Ba2MgSeO6 (No. 225) was studied in DFT (r2SCAN), where its Se–O nearest-neighbor distance equals 1.83 Å, its Mg–O nearest-neighbor distance equals 2.15 Å and its Ba–O nearest-neighbor distance equals 2.82 Å. Within DFT (r2SCAN), AgGe2As3 (No. 9) is found to have a Ge–As nearest-neighbor distance of 2.40 Å and an Ag–As nearest-neighbor distance of 2.53 Å. Ca4(CN2)N2 (No. 62) was studied in DFT (r2SCAN), where its C–N nearest-neighbor distance equals 1.23 Å and its Ca–N nearest-neighbor distance equals 2.33 Å. the calcium palladium oxide Ca6PdO8 (No. 225) was studied in DFT (r2SCAN), where its Pd–O nearest-neighbor distance equals 2.07 Å and its Ca–O nearest-neighbor distance equals 2.36 Å. Within DFT (r2SCAN), PtSiS (No. 29) is found to have a Si–S nearest-neighbor distance of 2.21 Å and a Pt–Si nearest-neighbor distance of 2.37 Å. Within DFT (r2SCAN), Cs3B6H12Se4Br (P63mc) is found to have a B–H nearest-neighbor distance of 1.20 Å, a B–Se nearest-neighbor distance of 2.06 Å, a Cs–H nearest-neighbor distance of 3.16 Å and a Cs–Br nearest-neighbor distance of 3.63 Å. the aluminum chromium vanadium telluride AlCr3VTe8 (No. 160) was studied in r²SCAN+rVV10, where its Al–Te nearest-neighbor distance equals 2.61 Å, its V–Te nearest-neighbor distance equals 2.67 Å and its Cr–Te nearest-neighbor distance equals 2.69 Å. NiIn2S4 (Imma) was studied in DFT (r2SCAN), where its Ni–S nearest-neighbor distance equals 2.43 Å and its In–S nearest-neighbor distance equals 2.49 Å. Ag2CuAsSe4 (No. 82) was studied in r²SCAN+rVV10, where its Cu–Se nearest-neighbor distance equals 2.37 Å, its As–Se nearest-neighbor distance equals 2.39 Å and its Ag–Se nearest-neighbor distance equals 2.61 Å. Bi3O3S (No. 148) was studied in DFT (r2SCAN), where its Bi–O nearest-neighbor distance equals 2.20 Å and its Bi–S nearest-neighbor distance equals 2.88 Å. Within r²SCAN+rVV10, CsCu2ICl2 (P21/m) is found to have a Cu–Cl nearest-neighbor distance of 2.34 Å, a Cu–I nearest-neighbor distance of 2.64 Å and a Cs–Cl nearest-neighbor distance of 3.43 Å. Ca2MgAsP (No. 36) was studied in DFT (r2SCAN), where its Mg–P nearest-neighbor distance equals 2.53 Å, its Mg–As nearest-neighbor distance equals 2.70 Å and its Ca–P nearest-neighbor distance equals 2.86 Å.